Calculated properties

| formula | system | functional | shorter reacting W-F distance at the transition state [Å] | longer active W-F distance in the transition state [Å] | saddle-point distance dTS between the reacting W atoms [Å] |
|---|---|---|---|---|---|
| bare tungsten(110) | reaction WF6 → WF5* + F* at a full inhibitor layer of bis(dimethylamino)dimethylsilane (bound by SiMe2(NMe2)2 → SiC4H12N* + C2H6N*; 1.3 per nm²), less one molecule per cell,, in-plane cell area 1.48 nm² | r2SCAN+rVV10 | 2.27 | 2.54 | 2.70 |